| Formula | Symmetry | System | Functional | Remark | Result |
|---|---|---|---|---|---|
| gold | Fm-3m | Ti solute atom at an Au lattice site, coherent TB on (111), | r2SCAN | not checked against measurements | E<sub>seg</sub> at the site nearest the fault plane, negative for binding 0.075 eV; E<sub>seg</sub> at the most stable site near the fault, negative for binding 0.011 eV |
| ruthenium monoaluminide | Pm-3m | tantalum on an aluminum site at an antiphase domain boundary lying on (110), fault vector 1/2[1-11], slid laterally off the ideal configuration | RPBE on r2SCAN geometries | not checked against measurements | E<sub>seg</sub> at the site nearest the fault plane, negative for binding 0.228 eV; E<sub>seg</sub> at the most stable site near the fault, negative for binding 0.004 eV |
| ZnSe | F-43m | F on Se's site at the intrinsic stacking fault on (111), charge +1 | PBEsol on r2SCAN geometries | not checked against measurements | dopant segregation energy at the site closest to the fault plane, taken from the side of the polar fault with the lower dopant energy, negative values meaning segregation is favored -0.012 eV; minimum segregation energy over sites near the planar fault, for the side of the polar fault on which the defect has the lower energy, negative if bound to the fault -0.022 eV |
| gallium mononitride | P6<sub>3</sub>mc | As_N at the (11-20) prismatic stacking fault, fault vector 1/2[1-101], defect charge q = 0 | HSE06 on r2SCAN geometries | not checked against measurements | E<sub>seg</sub> at the site nearest the fault plane, negative for binding -0.393 eV |
| indium monoantimonide | F-43m | N_Sb at the ISF on the (111) plane, q = 0 | PBEsol on rescaled r2SCAN geometries (VASP) | not checked against measurements; the reference site may not be converged | E<sub>seg</sub> at the site nearest the fault plane, negative for binding 0.011 eV |
| single I-for-Si substitution 0.6 Å under the mixed Co–Si termination of CoSi(100) | - | iodine relaxes away from the ideal site | r2SCAN+rVV10 on rescaled rev-vdW-DF2 geometries | the same calculation in rev-vdW-DF2 missed its lab check on pure metals; the slab may have a lower magnetic state | segregation energy E<sub>seg</sub> with respect to the same type of site at a depth of 4.4 Å (negative if this site is favoured) -5.42 eV |
| Hf in place of one Ti atom 2.2 Å below the Ti(0001) surface | - | - | RPBE on rescaled rev-vdW-DF2 geometries | the same calculation in rev-vdW-DF2 missed its lab check on pure metals; magnetic, but relaxed without spin; reference state: magnetic, but relaxed without spin | segregation energy E<sub>seg</sub> with respect to the same type of site at a depth of 4.5 Å (negative if this site is favoured) 0.06 eV |
| elemental ruthenium | P6<sub>3</sub>/mmc | Al substituting for Ru at the I2 intrinsic stacking fault on (0001) | RPBE on r2SCAN geometries | not checked against measurements; the reference site may not be converged | E<sub>seg</sub> at the site nearest the fault plane, negative for binding -0.383 eV |
| carborundum | P6<sub>3</sub>mc | substitutional As on the Si site at the (4,1) stacking fault on the (0001) plane, 4H polytype, Zhdanov stacking sequence running towards the silicon face, in the +1 charge state | PBEsol on rescaled r2SCAN geometries (VASP) | not checked against measurements; uncertain by about 0.005 eV from the potential step across the fault | energy change on moving the guest from a bulk cubic site on its lower-energy side of the polar fault to the site nearest the fault plane (negative if bound) 0.088 eV; energy change on moving the guest from a bulk cubic site on its lower-energy side of the polar fault to the lowest-energy site near the fault (negative if bound) -0.004 eV |
| gallium monoarsenide | F-43m | P solute atom at an As lattice site, coherent TB on (111),, rotation-type twin, total supercell charge 0 | PBEsol on rescaled r2SCAN geometries (VASP) | not checked against measurements | E<sub>seg</sub> at the site nearest the fault plane, negative for binding 0.006 eV; E<sub>seg</sub> at the most stable site near the fault, negative for binding -0.001 eV |
| cadmium(II) telluride | F-43m | Sc solute atom at an Cd lattice site, coherent TB on (111),, rotation-type twin, total supercell charge +1 | HSE06 on r2SCAN geometries | not checked against measurements | dopant segregation energy at the site closest to the fault plane, taken from the side of the polar fault with the lower dopant energy, negative values meaning segregation is favored -0.010 eV |
| one phosphorus atom incorporated substitutionally on the tantalum sublattice 0.6 Å beneath the epsilon-TaN(10-11) surface terminated by nitrogen | - | phosphorus relaxes away from the ideal site | rev-vdW-DF2 | this method missed its lab check on pure metals; reference state: metastable, as a structure with a displaced host atom lies lower | segregation energy E<sub>seg</sub> with respect to the same type of site at a depth of 3.7 Å (negative if this site is favoured) -4.35 eV |
| molybdenum | Im-3m | Mo-site Ti at the energy barrier top for 1/2[11-1] shear on (112) | RPBE on r2SCAN geometries | not checked against measurements | E<sub>seg</sub> at the site nearest the fault plane, negative for binding 0.117 eV; E<sub>seg</sub> at the most stable site near the fault, negative for binding 0.094 eV |
| AlN | P63mc | interstitial H at the I2 stacking fault on (0001), charge +1 | r2SCAN | not checked against measurements | minimum segregation energy over sites in the planar fault, for the side of the polar fault on which the defect has the lower energy, negative if bound to the fault -0.002 eV; minimum segregation energy over sites near the planar fault, for the side of the polar fault on which the defect has the lower energy, negative if bound to the fault -0.029 eV |
| germanium | Fd-3m | substitutional Se on the Ge site at the (111) extrinsic stacking fault, q = 0 | PBEsol on rescaled r2SCAN geometries (VASP) | not checked against measurements; the reference site may not be converged | E<sub>seg</sub> at the site nearest the fault plane, negative for binding -0.141 eV |
| columbium | Im-3m | Ru solute atom at an Nb lattice site, coherent TB on (112),, translated along the interface relative to the ideal geometry | r2SCAN | not checked against measurements | E<sub>seg</sub> at the site nearest the fault plane, negative for binding 0.208 eV; E<sub>seg</sub> at the most stable site near the fault, negative for binding 0.095 eV |